compound & case & functional & remark & result \\
\hline
cubic ZrN & Ga substitutional on Zr & DFT (PBEsol) & not checked against measurements & isotropic elastic dipole (positive for lattice expansion) -4.4 eV \\
Si(100)-(2×1), with one H on each dimer atom & C atom (in C4H12NSi; bonded to 2 H, N and C; one of 2 alike) of the adsorbed product of the step Si-H* + SiH2(NEt2)2 → Si-SiH2(NEt2)* + HNEt2, coverage 0.85 per nm² & r2SCAN on r2SCAN+rVV10 geometries & the product may have lower forms & Bader effective charge of carbon in the ground state 0.45 e; Q_Bader of C (final state, incl. core-hole charge) -0.73 e; Bader electron gain ΔN of the adsorbate in response to core ionization (overestimates the transferred charge) 0.34 \\
fluorinated wurtzite ZnO (10-10) surface with an F coverage of 11.9 nm⁻² & reaction Zn* + 2 F* + Ga(NMe2)3(g) → Zn vacancy + ZnF(NMe2)(g) + GaF(NMe2)2(g) at a top Zn atom (originally bonded to 4 F and 1 O), 1.34 nm² cell & ωB97M-V//r2SCAN+rVV10 & r2SCAN+rVV10 missed its lab check on which materials etch; the surface is metastable, as it has a lower form & energy of the overall reaction per atom removed 2.57 eV \\
single gas-phase pair of neutral Fe and La atoms & lowest electronic state found, the interaction energy over the bare nuclei's repulsion & scalar-relativistic r2SCAN & not checked against measurements; r2SCAN's free La atom has a configuration that isn't the lowest in CCSD(T) & interatomic screening function at 1.6 Å separation 9.21e-05; interatomic screening function at 1.8 Å separation -0.000183; interatomic screening function at 2 Å separation -0.000283 \\